DFT results

crystal	symmetry	functional	remark	energy of mixing from TiO2 and TiS2 in the P42/mnm structure [meV/atom]
Ti2S3O	Amm2, No. 38	DFT-PBE	doubtful: it includes the strain energy of another functional's geometry	45.38